Ba2SrCl6 in P-62m
functional: DFT (LDA)
Debye temperature from elastic constants: 258.5 K

Au3Zn in P4/mmm
functional: DFT (LDA)
Debye temperature from elastic constants: 191.1 K